* Nb8Fe2PdSb4 (C2), Hf substituting for Nb, 1 in 16: r²SCAN+SOC (remark: doubtful: it includes the strain energy of another functional's geometry) substitutional energy -0.40 eV
* chalcopyrite AgInTe2, beryllium dopant on an indium site, 1 in 8: SOGGA (remark: doubtful) substitutional energy 0.47 eV
* 1T-PtSe2 (P-3m1), Bi substituting for Pt, 1 in 9: HSE06+D3(BJ) (remark: doubtful: it relaxed to a cell whose proportions differ from the given one's by over 8%) substitutional energy 1.92 eV
* Mo3NbSe4Te4 (No. 156), indium dopant on a molybdenum site (next to 6 Se), 1 in 9: MS0 (remark: doubtful: it includes the strain energy of another functional's geometry) substitutional energy 3.16 eV
* CHf2Tl MAX phase, nitrogen dopant on a carbon site, 1 in 8: PET-MAD-S 1.6 (machine-learned potential) substitutional energy -1.42 eV
* GeNiPd (No. 129), gallium dopant on a nickel site, 1 in 8: PET-OMat-S (machine-learned potential) substitutional energy 1.49 eV
* Cu2CoSnSe4 (I-42m), V substituting for Sn, 1 in 4: r2SCAN substitutional energy -0.59 eV
* NbOI3 (C2), V substituting for Nb, 1 in 6: SCAN+rVV10 (remark: doubtful: it includes the strain energy of another functional's geometry) substitutional energy 1.15 eV
* Ti6Ga2P (P-62m), Zr substituting for Ti (12-fold site), 1 in 18: PBEsol substitutional energy 0.52 eV
* Bi2SbSe3 (P-3m1), As substituting for Bi (site 2 of 2), 1 in 12: HSE06+D3(BJ) substitutional energy 0.91 eV
* Hg2Zn2SeTe3 (P-4m2), V substituting for Zn, 1 in 8: SevenNet-l3i5 (machine-learned potential) substitutional energy 1.09 eV
* Cd2SSe (Pmm2), Hg substituting for Cd (site 5 of 6), 1 in 16: r²SCAN-L (remark: doubtful: it includes the strain energy of another functional's geometry) substitutional energy 1.18 eV
* Cd2HgSSe2 (No. 156), arsenic dopant on a selenium site (next to 1 Cd and 3 Hg), 1 in 8: PET-OMat-S (machine-learned potential) substitutional energy 1.19 eV
* Pt5Se6Te4 (No. 2), phosphorus dopant on a selenium site (site 2 of 3), 1 in 12: r²SCAN+rVV10 (remark: doubtful: it includes the strain energy of another functional's geometry) substitutional energy 0.35 eV
* H4MgSr (No. 36), lanthanum dopant on a strontium site, 1 in 8: SevenNet-0 (machine-learned potential) substitutional energy -0.56 eV
* N2Sc4Te3 (No. 62), yttrium dopant on a scandium site (9-fold site), 1 in 16: r2SCAN substitutional energy -0.13 eV
* C3GaHf4 (No. 194), boron dopant on a carbon site (site 2 of 2), 1 in 18: PBEsol substitutional energy 1.28 eV
* C2GeSnTi4 (No. 187), indium dopant on a tin site, 1 in 4: r²SCAN+SOC substitutional energy -0.12 eV
* NiAg7 (Fm-3m), Cu substituting for Ag (next to 12 Ag), 1 in 28: r2SCAN substitutional energy 0.27 eV
* Hf4NbC5 (R-3m), B substituting for C (site 3 of 3), 1 in 20: r2SCAN substitutional energy 0.57 eV
* XA-type CoFe2Si, nickel dopant on a cobalt site, 1 in 8: PBEsol substitutional energy 0.28 eV
* CaGe2 (No. 164), hafnium dopant on a calcium site (7-fold site), 1 in 12: r2SCAN substitutional energy 2.31 eV
* CoLa8Rh3 (No. 166), zirconium dopant on a lanthanum site (next to 3 Rh), 1 in 16: r²SCAN+SOC (remark: doubtful: it includes the strain energy of another functional's geometry) substitutional energy 0.81 eV
* Hf2NbCN2 (I4mm), Zr substituting for Hf (next to 4 C and 2 N), 1 in 10: r2SCAN substitutional energy 0.09 eV
* BaPt3 (No. 166), lanthanum dopant on a barium site, 1 in 8: PBEsol substitutional energy -0.41 eV
* AlFe2Mn (No. 139), indium dopant on a manganese site, 1 in 8: N12 (remark: doubtful: it includes the strain energy of another functional's geometry) substitutional energy 1.63 eV
* PTa (No. 109), nitrogen dopant on a phosphorus site, 1 in 18: LDA (remark: doubtful: it includes the strain energy of another functional's geometry) substitutional energy 0.28 eV
* orthorhombic LaScO3 (Pnma), Hf substituting for Sc, 1 in 8: r2SCAN (remark: doubtful) substitutional energy 1.82 eV
* D019 Ir3Mo, gold dopant on an iridium site, 1 in 18: PET-OMat-S (machine-learned potential) substitutional energy 1.73 eV
* Hg2Zn3S5 (Cm), Ga substituting for Zn (site 3 of 3), 1 in 9: vdW-DF-C09 (remark: doubtful: it includes the strain energy of another functional's geometry) substitutional energy 0.89 eV
* α2-AlTi3, arsenic dopant on a titanium site, 1 in 18: HSE06 (remark: doubtful: it includes the strain energy of another functional's geometry) substitutional energy -0.81 eV
* MgPt2SrZn (No. 119), calcium dopant on a strontium site, 1 in 5: r2SCAN substitutional energy 0.01 eV